Computed values

PdYSr2O6 (#14); HSE06 hybrid DFT; calculated E_gap: 0.57 eV
Al3Zn5La2 (#115); r2SCAN meta-GGA (remark: metallic, and in good metals electrons carry most of the heat); ratio of bulk to shear moduli (K/G): 1.73; P-wave velocity V_P: 4.85 km/s; shear wave velocity: 2.77 km/s; average speed of sound: 3.08 km/s; Debye temp.: 338 K; minimum lattice thermal conductivity κ_min: 0.79 W/(m·K)
TcLa2O5 (#87); r2SCAN meta-GGA; electronic band gap at the r2SCAN level without SOC: 0.99 eV
CsBiCuCl6 (C2); r2SCAN+rVV10; calculated smallest direct band-gap energy E_g,dir: 1.30 eV; calculated band-gap energy (incl. SOC): 1.24 eV
Ga2Y4N (#139); r2SCAN meta-GGA; elastic stiffness C11: 170 GPa; elastic stiffness C12: 30.0 GPa; elastic stiffness C13: 46.6 GPa; elastic stiffness C33: 116 GPa; elastic stiffness C44: 28.3 GPa; elastic stiffness C66: 57.3 GPa
V2AlNa3O8 (#164); r2SCAN meta-GGA; electron DOS mass m_de: 16 m₀; N_c at 300 K: 1.7e+21 cm^-3; E_CB2 − E_CB1: 0.00 eV; effective mass of a hole (m*_h): 2.6 m₀; m*_DOS,h: 6.1 m₀; hole effective density of states (Nv) at 300 K: 3.8e+20 cm^-3
Rb2F13 (#2); r2SCAN shifted to the HSE06 gap; principal index of refraction at λ = 589 nm with vibration direction 10° from c: 1.39; index of refraction at 589 nm along a principal axis tilted 35° from a: 1.56; refractive index at 589 nm for light polarized at 20° to b: 1.89
SnCuAsS4 (#74); r2SCAN shifted to the HSE06 gap; static refractive index n(0): 3.37; high-frequency dielectric constant: 11.3; real part of the complex refractive index at 589 nm: 4.06; birefringence in the long-wavelength limit: 0.005; birefringence Δn at 589 nm: 0.220; threshold energy for direct absorption of 1 per micrometer: 1.51 eV
CeCs2Se2Cl2 (#139); r2SCAN+rVV10 shifted to the HSE06 gap; calculated absorption onset relative to the band gap: 0.13 eV; threshold energy for direct absorption of 10 per micrometer: 2.35 eV; direct optical absorption coefficient α at λ = 589 nm: 3.9 per μm; ideal solar conversion efficiency of a 0.5 micron thick PV cell without phonon-assisted absorption: 28.6 %
Ru2La3Ge4 (#12); r2SCAN meta-GGA; mean Bader effective charge Q_B of La: 1.45 e; mean Bader effective charge Q_B of Ru: -0.74 e; mean Bader effective charge Q_B of Ge: -0.71 e
TaMoPd4 (Pmmm); r2SCAN meta-GGA; Fermi-level DOS including spin-orbit effects: 0.59 per eV per atom
TaScNi2O6 (#146); r2SCAN+U shifted to the HSE06 gap; static refractive index n(0): 2.09; high-frequency dielectric constant: 4.38; real part of the complex refractive index at 589 nm: 2.14; birefringence in the long-wavelength limit: 0.036; birefringence Δn at 589 nm: 0.037; Abbe number V_d: 32